Simulation summary

- diamond cubic Si, S on a lattice site complexed with a N interstitial defect, charge +1, Cs symmetry, local vibrational mode: the 2nd highest of 3: r²SCAN ν_harm 688 1/cm, harmonic frequency calculated in the 64-atom host supercell with one k-point 707 1/cm, ν̃_harm (¹⁴N → ¹⁵N at the defect's N) 675 1/cm, ω_harm (²⁸Si → ³⁰Si at one Si 1.73 Å from defect N) 682 1/cm
- a-SiO₂ surface at a coverage of 4.1 OH/nm², band of the Si-O stretch of OH bonded to Si (mixed with the motion of the slab's own bonds; the lower in wavenumber of 2 such; one mode per cell) at the reacting site before the step O-H* + SiH2I2 → O-SiH2I* + HI, slab model with a cell area of 1.5 nm²: rev-vdW-DF2 (remark: such values missed their lab check in r2SCAN+rVV10; one small patch, and a learned potential made the glass; less sure, as it couples to atoms that were held) ν̃_harm 897 1/cm
- β-Si3N4(0001) with 6.0 NH2 and 6.0 NH per nm², loss peak (mostly the N-H stretch of weakly hydrogen-bonded NH bonded to two Si) in the infrared difference spectrum (after less before, reacting groups only, field normal to the surface, 20 cm-1 line width) of the step N-H* + SiMe3Cl → N-SiMe2Cl* + CH4, 1.5 nm² cell: r²SCAN+rVV10 (remark: such values missed their lab check in r2SCAN+rVV10; the product may have lower forms) ν̃_harm 3395 1/cm
- hydroxylated (001)-oriented monoclinic HfO₂ surface with 7.6 × 10¹⁴ bridging OH/cm², band of the antisymmetric Hf-O stretch of O bonded to three Hf (mixed with the skeletal bend at Hf bonded to seven O; the 3rd highest in wavenumber of 3 such; one mode per cell) at the reacting site after the step O-H* + HfCl4 → O-HfCl3* + HCl, slab model with a cell area of 1.1 nm²: GGA-PBEsol (remark: such values missed their lab check in r2SCAN+rVV10; the product may have lower forms; less sure, as it couples to atoms that were held) ν̃_harm 490 1/cm